Simulation summary

gaseous GaMe(hfac), name: (hexafluoroacetylacetonato)(methyl)gallium by G0W0@ωB97X-D3(BJ)//ωB97X-D3(BJ) (remark: not checked against measurements) → negative of the energy of occupied level 19 relative to vacuum, counted from the highest, degenerate levels grouped 17.1 eV, negative of the energy of occupied level 20 relative to vacuum, counted from the highest, degenerate levels grouped 18.2 eV, negative of the energy of occupied level 21 relative to vacuum, counted from the highest, degenerate levels grouped 18.7 eV, negative of the energy of occupied level 22 relative to vacuum, counted from the highest, degenerate levels grouped 19.9 eV, negative of the energy of occupied level 23 relative to vacuum, counted from the highest, degenerate levels grouped 20.8 eV, negative of the energy of occupied level 24 relative to vacuum, counted from the highest, degenerate levels grouped 21.7 eV
gaseous SiCl3(NEt2), name: trichloro(diethylamino)silane by G0W0@ωB97X-D3(BJ)//ωB97X-D3(BJ) (remark: not checked against measurements) → negative of the energy of occupied level 19 relative to vacuum, counted from the highest, degenerate levels grouped 21.2 eV, negative of the energy of occupied level 20 relative to vacuum, counted from the highest, degenerate levels grouped 23.4 eV, negative of the energy of occupied level 21 relative to vacuum, counted from the highest, degenerate levels grouped 24.7 eV, negative of the energy of occupied level 22 relative to vacuum, counted from the highest, degenerate levels grouped 25.2 eV, negative of the energy of occupied level 23 relative to vacuum, counted from the highest, degenerate levels grouped 26.1 eV, negative of the energy of occupied level 24 relative to vacuum, counted from the highest, degenerate levels grouped 28.5 eV
gaseous TaCl4(NiPr2), name: tetrachloro(diisopropylamido)tantalum by G0W0@ωB97X-D3(BJ)//ωB97X-D3(BJ) (remark: not checked against measurements) → negative of the energy of occupied level 19 relative to vacuum, counted from the highest, degenerate levels grouped 15.3 eV, negative of the energy of occupied level 20 relative to vacuum, counted from the highest, degenerate levels grouped 15.6 eV, negative of the energy of occupied level 21 relative to vacuum, counted from the highest, degenerate levels grouped 16.5 eV, negative of the energy of occupied level 22 relative to vacuum, counted from the highest, degenerate levels grouped 17.4 eV, negative of the energy of occupied level 23 relative to vacuum, counted from the highest, degenerate levels grouped 19.0 eV, negative of the energy of occupied level 24 relative to vacuum, counted from the highest, degenerate levels grouped 20.7 eV
gaseous AsCl2(NiPr2), name: dichloro(diisopropylamino)arsine by G0W0@ωB97X-D3(BJ)//ωB97X-D3(BJ) → negative of the energy of occupied level 19 relative to vacuum, counted from the highest, degenerate levels grouped 17.8 eV, negative of the energy of occupied level 20 relative to vacuum, counted from the highest, degenerate levels grouped 20.0 eV